{"formula": "As4BIn3", "sg": "Imm2", "xc": "DFT-PBEsol", "density of states within about 0.2 eV of the Fermi energy [states/eV per atom]": 0.168}
{"formula": "intermetallic ZrPb", "sg": "Cmcm", "xc": "HISS", "density of states within about 0.2 eV of the Fermi energy [states/eV per atom]": 0.387, "average electron speed at the Fermi level [10⁵ m/s]": 3.830}
{"formula": "Nb3MoAs6", "sg": "Cm", "case": "at 12 GPa", "xc": "TASK", "density of states within about 0.2 eV of the Fermi energy [states/eV per atom]": 0.283}
{"formula": "In3GaP4", "sg": "R-3m", "case": "at 1.5 GPa", "xc": "DFT-HSE06", "remark": "doubtful", "density of states within about 0.2 eV of the Fermi energy [states/eV per atom]": 0.359}